Task: estimate the r2SCAN+rVV10, harmonic result for hexagonal Li₃Sn₄Zn₂ (P6₃/mmc, No. 194).
Answer: r2SCAN rms vibrational amplitude of Zn per Cartesian direction at 298 K 0.110 Å

Q: What does r2SCAN, harmonic give for orthorhombic O₆Pt₃Zn (Cmmm, No. 65) (element: Zn)?
A: The r2SCAN rms vibrational amplitude of Zn per Cartesian direction at 298 K is 0.091 Å.

Task: estimate the r2SCAN+rVV10, harmonic result for orthorhombic Ag₄Zn₂Zr₃ (Cccm, No. 66).
Answer: r2SCAN rms vibrational amplitude of Zn per Cartesian direction at 298 K 0.089 Å

Q: What does r2SCAN, harmonic give for orthorhombic NSc₂Zn (Cmcm, No. 63) (element: Zn)?
A: The r2SCAN rms vibrational amplitude of Zn per Cartesian direction at 298 K is 0.099 Å.

Q: What does r2SCAN, harmonic give for rhombohedral InY₄Zn₃ (R3̄m, No. 166)?
A: The r2SCAN rms vibrational amplitude of Zn per Cartesian direction at 298 K is 0.121 Å.

Task: estimate the r2SCAN+rVV10, harmonic result for monoclinic Ac₃Si₄Zn₂ (C2/m, No. 12).
Answer: r2SCAN rms vibrational amplitude of Zn per Cartesian direction at 298 K 0.09 Å

Task: estimate the r2SCAN, harmonic result for rhombohedral InSc₄Zn₃ (R3̄m, No. 166).
Answer: r2SCAN rms vibrational amplitude of Zn per Cartesian direction at 298 K 0.110 Å